First-principles data

- rhombohedral NiPtTe₂ [R3m], -0.5% (0001) biaxial strain: LDA density of states within about 0.2 eV of the Fermi level 0.496 states/eV per atom, mean Fermi velocity 7.102 10⁵ m/s, energy relative to the unstrained cell 0.438 meV/atom, mean in-plane stress, positive in tension -0.802 GPa
- InAl2BAs4 [P3m1]: PBEsol density of states within about 0.2 eV of the Fermi level 0.058 states/eV per atom
- tetragonal ZrHfCN [P4/mmm]: WC density of states within about 0.2 eV of the Fermi level 0.236 states/eV per atom, mean Fermi velocity 8.489 10⁵ m/s
- MgSiAs2 [P3m1]: SCAN density of states within about 0.2 eV of the Fermi level 0.136 states/eV per atom
- orthorhombic BiSr [Cmcm]: revPBE density of states within about 0.2 eV of the Fermi level 0.742 states/eV per atom, mean Fermi velocity 4.178 10⁵ m/s
- Li3Ag2 [P4/mmm]: PBEsol density of states within about 0.2 eV of the Fermi level 0.320 states/eV per atom
- hexagonal Li₆CSe [P-6m2], at 6 GPa: RPBE density of states within about 0.2 eV of the Fermi level 0.102 states/eV per atom
- hexagonal Mo₃TaAs₄ [P-6m2], uniaxial strain ε = +1% along [0001]: optB88-vdW density of states within about 0.2 eV of the Fermi level 0.415 states/eV per atom, energy relative to the unstrained cell 1.234 meV/atom, uniaxial stress, positive in tension 2.407 GPa
- tetragonal ordered Cs₀.₅Rb₀.₅ [P4/mmm]: PBE density of states within about 0.2 eV of the Fermi level 1.029 states/eV per atom, mean Fermi velocity 4.684 10⁵ m/s
- α-WB [I41/amd]: SCAN density of states within about 0.2 eV of the Fermi level 0.277 states/eV per atom
- tetragonal ZrNbO₄ [P4/mmm], under uniaxial strain of +3.6% in the [110] direction, other dimensions fixed: PBEsol density of states within about 0.2 eV of the Fermi level 0.722 states/eV per atom, energy relative to the unstrained cell 20.01 meV/atom, uniaxial stress, positive in tension 16.94 GPa
- BiRuO3 [P4mm]: rev-vdW-DF2 density of states within about 0.2 eV of the Fermi level 0.504 states/eV per atom